Computed values

1. NiIr2Ge (Fmmm): r²SCAN resistivity times mean free path along worst axis 35.2 ×10⁻¹⁶ Ω m²
2. LaRh2GeSb (P4/nmm): r²SCAN resistivity times mean free path along worst axis 58.2 ×10⁻¹⁶ Ω m²
3. Au4CuCa (C2/m): r²SCAN resistivity times mean free path along worst axis 25.7 ×10⁻¹⁶ Ω m²
4. Ir5W4Mg (P4/mmm): r²SCAN resistivity times mean free path along worst axis 16.1 ×10⁻¹⁶ Ω m²
5. Sr2Co2Si2C (C2/m): r²SCAN resistivity times mean free path along worst axis 54.2 ×10⁻¹⁶ Ω m²
6. TiNbNi (Ima2): r²SCAN resistivity times mean free path along worst axis 13.3 ×10⁻¹⁶ Ω m²
7. GaZn4Au3La2 (P-4m2): r²SCAN resistivity times mean free path along worst axis 29.6 ×10⁻¹⁶ Ω m²
8. Pt4Sr2Si3Sb (P-4m2): r²SCAN resistivity times mean free path along worst axis 67.2 ×10⁻¹⁶ Ω m²